{"formula": "AuGa3Y3", "sg": "C2/m, no. 12", "xc": "DFT (r2SCAN)", "mean atoms-in-molecules (AIM) basin volume for Y [Å³]": 17.2, "mean atoms-in-molecules (AIM) basin volume for Au [Å³]": 28.0, "mean atoms-in-molecules (AIM) basin volume for Ga [Å³]": 26.0}